DFT results

Crystal; Symmetry; Method; Remark; Energy relative to the composition-weighted average of Au5SnAs2 and Pd5SnAs2 in their Immm forms [meV/atom]
PdAu4SnAs2; Immm; PET-MAD-S 1.6 (machine-learned potential); doubtful: the cell and its end members may not have kept one structure; -12.26